crystal, space group, functional, shear modulus (Hill average) [GPa], Young's modulus (Hill average) [GPa], Poisson's ratio (Hill average), longitudinal speed of sound in a polycrystal [km/s], transverse speed of sound in a polycrystal [km/s], elastic Debye temperature [K]
C4H4Cl2HgN2, C2/c, MACE-MPA-0+D3(BJ) (machine-learned potential), 5.73, 15.49, 0.351, 2.802, 1.341, 185.9